Computed values

r2SCAN predicts that monoclinic Ba₃PdPt₂Mn₃Ga₃ (space group Cm, No. 8) has a ρ of 7.121 g/cm3, a ⟨dNN⟩ of 2.744 Å, an a-axis lattice constant of 7.752 Å, a unit cell dimension b of 13.42 Å, a unit cell dimension c of 6.303 Å and a β (conventional cell) of 114.2 °.
r2SCAN+rVV10 gives Ge substituting for Ga (site 3 of 4) in Ga4TeSe3 (space group Pmn21) (1 in 16) (remark: doubtful: it includes the strain energy of another functional's geometry) a substitution energy E_sub of 1.8 eV.